First-principles data

Task: estimate the r2SCAN+D3(BJ) result for a sheet of InGaSeTe (R3m) (1 layer).
Answer: mean distance to the nearest neighbour 2.634 Å, height between the outermost atoms 5.144 Å and lattice constant a 4.043 Å

Task: estimate the PBEsol result for a (010) slab of Nb<sub>2</sub>AsP (Pc) (9.6-Å-thick slab).
Answer: mean distance to the nearest neighbour 2.495 Å, distance between the film's outermost nuclei 8.696 Å and shortest distance between two atoms 2.384 Å

Q: What does PBE give for a (10-10) slab of layered hexagonal AlN (14.3-Å-thick slab)?
A: The mean distance to the nearest neighbour is 1.901 Å, the distance between the film's outermost nuclei is 12.49 Å and the shortest distance between two atoms is 1.871 Å.

Task: estimate the PBEsol result for the (11-20) surface of RuIr (P-6m2) (5.4 Å film).
Answer: mean distance to the nearest neighbour 2.555 Å, distance between the film's outermost nuclei 3.827 Å and shortest distance between two atoms 2.546 Å